ordered Sn<sub>0.5</sub>Si<sub>0.5</sub>HfO<sub>4</sub> [C2/m] by r2SCAN meta-GGA → lowest optical phonon frequency at Γ (imaginary shown as negative) 67.60 cm^-1
Ag<sub>2</sub>CdSe<sub>4</sub> [I4<sub>1</sub>/a] by r2SCAN meta-GGA (remark: doubtful: the cell's symmetry or starting geometry may have kept it from a lower structure) → V/N 23.1 A^3/atom
YNiAuZn [R3m], +0.75% (0001) biaxial strain by MS-PBEl → density of states within about 0.2 eV of the Fermi energy 0.563 states/eV per atom, average Fermi velocity 5.468 10⁵ m/s, strain energy E<sub>s</sub> 1.175 meV/atom, mean in-plane stress σ<sub>∥</sub> (positive = tensile) 1.403 GPa
HfPbSe<sub>3</sub>Te [P3m1] by r2SCAN+D3(BJ) → lattice parameter a 3.903 angstrom, lattice constant c 12.73 angstrom, ρ 7.418 g/cm^3, average nearest-neighbor distance 2.776 angstrom, distance from selenium to the closest atom in its first coordination shell 2.672 angstrom, longest Se–neighbour distance in the first coordination sphere 2.806 angstrom